Calculated properties

| Formula | System | Functional | Remark | BE(W 4f7/2) relative to the Fermi edge with single-line experimental calibration [eV] | Binding energy offset of the tungsten 4f7/2 photoemission peak from the substrate's own peak [eV] | Initial-state contribution to the substrate-referenced tungsten 4f7/2 binding-energy shift [eV] | Relaxation contribution to the W 4f7/2 chemical shift with respect to the substrate peak [eV] |
|---|---|---|---|---|---|---|---|
| clean (110) surface of tungsten | surface W atom (bonded to 10 W, and to O of the adsorbate; level with the adsorbate-free surface's top heavy atom; one of 3 alike) beside adsorbed atomic O, coverage 0.88 per nm² | r²SCAN ΔSCF on r²SCAN+rVV10 geometries | its lab check passed, but had no case like this | 31.50 | 0.11 | 0.29 | -0.18 |